[PBEsol on HSE06 geometries] m-ZrO2, pair made of Cl on the O site and Sc on the Zr site, charge +1, spin 1/2, on the O site with 3 Zr at a mean 2.09 Å, about C1 symmetry, nucleus: Sc with 6 O at 2.01 to 2.30 Å and 1 Cl at 2.41 Å, part of the defect, 2.3 Å from the atom with the most spin (remark: not checked against measurements; this charge is never the stable one; the sign means little, as η is near 1): ⁴⁵Sc quadrupolar coupling constant C_Q = 17.2 MHz